DFT results

Task: estimate the DFT (PBE) result for RuHfSr2O6 (space group P4/mmm, tetragonal).
Answer: formation enthalpy -2.58 eV atom⁻¹

Q: What does SevenNet-l3i5 (machine-learned potential) give for MnCdSSe (space group R3m, rhombohedral) (remark: not the ground state)?
A: The bulk modulus is 66 GPa.

Q: What does r²SCAN+D3(BJ) give for a (010) slab of aluminum orthoniobate (AlNbO4) (space group Pbcn, orthorhombic) (film thickness 16.9 Å)?
A: The electron affinity is 3.98 eV.

Q: What does DFT (PBEsol) give for Sn3Au4Sc4Ge (space group P-43m, cubic)?
A: The V/N is 21.5 Å³ per atom.